First-principles data

r2SCAN meta-GGA gives a Zn atom (bonded to 4 O at 1.98 to 2.01 Å) in non-crystalline InGaZnO$_{4}$ formed by cooling at 3 kelvin per picosecond (defect-free, quenched sample 8) (remark: such values missed their lab check; a learned potential made the glass) a C_Q(⁶⁷Zn) of -12.4 MHz and an electric field gradient asymmetry parameter of 0.41.